anisotropic Eliashberg theory in PBEsol predicts that SrMg2Pt [Cmcm] has an anisotropic Eliashberg Tc of 0.0 K.
When Zr2Ni (I4/mcm) is measured, the superconducting temperature is 1.52 K. anisotropic Eliashberg theory in PBEsol gives C16 Zr2Ni [I4/mcm] an anisotropic Eliashberg Tc of 5.4 K.
In experiments on LaIrAs (I41md), the superconducting temperature is 3.1 K. anisotropic Eliashberg theory in PBEsol gives LaIrAs [I41md] an anisotropic Eliashberg Tc of 4.6 K.
anisotropic Eliashberg theory in PBEsol predicts that Zr2H [Pn-3m] has an anisotropic Eliashberg Tc of 3.9 K.
anisotropic Eliashberg theory in PBEsol gives Li8Sb3 [Immm] an anisotropic Eliashberg Tc of 0.0 K.
anisotropic Eliashberg theory in PBEsol gives MgHfBi [P4/nmm] an anisotropic Eliashberg Tc of 0.0 K.
anisotropic Eliashberg theory in PBEsol predicts that NaGa2Ge2 [I4/mmm] has an anisotropic Eliashberg Tc of 2.9 K.
anisotropic Eliashberg theory in PBEsol predicts that LaPd5 [Cmmm] has an anisotropic Eliashberg Tc of 0.0 K.
anisotropic Eliashberg theory in PBEsol predicts that LiRuAl2 [Fm-3m] has an anisotropic Eliashberg Tc of 0.3 K.
anisotropic Eliashberg theory in PBEsol predicts that Ra5Ba [Cmmm] has an anisotropic Eliashberg Tc of 0.0 K.
anisotropic Eliashberg theory in PBEsol gives NaRaAu [Cmcm] an anisotropic Eliashberg Tc of 0.0 K.
anisotropic Eliashberg theory in PBEsol predicts that LaAg3Al2 [P6/mmm] has an anisotropic Eliashberg Tc of 1.8 K.
anisotropic Eliashberg theory in PBEsol predicts that TiSi [Cmcm] has an anisotropic Eliashberg Tc of 0.0 K.
anisotropic Eliashberg theory in PBEsol predicts that Nb2CH [P3m1] has an anisotropic Eliashberg Tc of 0.0 K.
anisotropic Eliashberg theory in PBEsol gives Ti2H5 [R-3m] an anisotropic Eliashberg Tc of 0.5 K.
anisotropic Eliashberg theory in PBEsol predicts that CuSb3 [R-3m] has an anisotropic Eliashberg Tc of 4.0 K.